First-principles data

At the HSE06@PBE level, Sn3ZnO4 (P4mm) shows a calculated smallest direct gap of 2.296 eV.

According to GGA-PBEsol, In5Al3P8 (R3m) (R3m order with 25% unlike pairs) has a calculated smallest direct gap of 1.089 eV.

At the LDA level, Sc₂GaAl₂N₅ (Imm2) shows a calculated smallest direct gap of 2.463 eV.

According to GGA-PBE, CaPbPt3O8 (R3m) (+3% uniaxial strain along [11-20]) has a calculated smallest direct gap of 0.517 eV.

At the GGA-PBE level, ordered Mg₀.₅Hg₀.₅Se (P3m1) shows a calculated smallest direct gap of 0.257 eV.

According to r²SCAN, ordered Hf₀.₇₅Ti₀.₂₅O₂ (Pmm2) has a calculated smallest direct gap of 3.276 eV.

According to HSE06@PBE, an atomically thin sheet of HfSn₂S₅Se (biaxial in-plane strain ε = -1.5%) has a calculated smallest direct gap of 2.107 eV.

At the AM05 level, KYSn₂O₆ (Fm3̄m) shows a calculated smallest direct gap of 1.544 eV.